First-principles data

clean NiSi(010) (Pnma setting, b the shortest axis), Cl atom (in Cl3Nb; bonded to Nb, and to Ni of the surface) of reacted NbCl5 (split into Cl3Nb (on Ni and Si), Cl (on Si) and Cl (on Ni and Si)), coverage 0.89 per nm² | r²SCAN ΔSCF on r²SCAN+rVV10 geometries (remark: not checked against measurements; the thin slab distorts; the surface is metastable, as it has a lower form; other products may be lower) | ΔEB(Cl 2p3/2) + Φ(adsorbate-free surface), relative to the average over 5 Cl bonded to Nb in gaseous NbCl₅: -2.87 eV | initial-state part of the Cl 2p3/2 shift (relative to Cl bonded to Nb in gaseous NbCl5, a mean over 5 such atoms, after adding the adsorbate-free surface's work function): -0.64 eV | final-state (screening) part of the Cl 2p3/2 shift (relative to Cl bonded to Nb in gaseous NbCl5, a mean over 5 such atoms, after adding the adsorbate-free surface's work function): -2.23 eV
gaseous dichloro(methyl)aluminium (AlMeCl2), Cl atom (bonded to Al; one of 2 alike), isolated molecule | all-electron r²SCAN ΔSCF on r²SCAN+rVV10 geometries (remark: its lab check passed, but lacked some of these elements) | Cl 2p3/2 core-level shift (CLS) from the line of Cl bound to H in gas-phase HCl: -1.47 eV
p(2×2) asymmetric-dimer reconstruction of clean Ge(100), Cl atom (bonded to Ti, and to Ge of the surface) of intact adsorbed TiCl4, coverage 0.78 per nm² | HSE06 ΔSCF on r²SCAN+rVV10 geometries (remark: not checked against measurements) | Cl 2p3/2 core-level shift (CLS) from the line of Cl bound to Ti in gas-phase TiCl₄: -2.29 eV
uncovered (0001) face of cobalt, Cl atom (in Cl3Si; bonded to Si) of the adsorbed product of the step SiCl4 → SiCl3* + Cl*, coverage 1.19 per nm² | PBEsol ΔSCF on r²SCAN+rVV10 geometries (remark: not checked against measurements; the product may have lower forms) | Cl 2p3/2 binding energy shift relative to Cl bonded to Si in gas-phase SiCl₄ (work function of the adsorbate-free surface added): -2.70 eV